Simulation summary

Q: What does PBEsol on HSE06 geometries give for the Ti_Hf–Zr_Hf center in monoclinic HfO2 (space group P21/c) (charge +1, spin 1/2, about C1 symmetry, nucleus: Hf with 7 O at 2.03 to 2.27 Å, 2.27 Å from the atom with the most spin) (remark: hardly checked against measurements for such a metal; the isotropic part lacks core polarization)?
A: The Hf-177 isotropic HFCC is -9.92 MHz and the ¹⁷⁷Hf anisotropic hyperfine parameter b (A∥ = a + 2b) is -0.33 MHz.

Q: What does PBEsol on HSE06 geometries give for the C_O–C_O center in ordered Hf0.5Zr0.5O2 (space group Pc) (polar orthorhombic phase, Hf and Zr in alternate (001) planes, charge -1, spin 1/2, on the O site with 2 Hf and 2 Zr at a mean 2.19 Å and the O site with 2 Hf and 2 Zr at a mean 2.19 Å, about C1 symmetry, nucleus: Hf with 6 O at 2.04 to 2.42 Å and 1 C at 2.56 Å, 2.56 Å from the atom with the most spin) (remark: hardly checked against measurements for such a metal; this charge is never the stable one; the orbital term is left out, and may be large; the isotropic part lacks core polarization)?
A: The Hf-177 isotropic HFCC is 41.1 MHz and the ¹⁷⁷Hf anisotropic hyperfine parameter b (A∥ = a + 2b) is 5.57 MHz.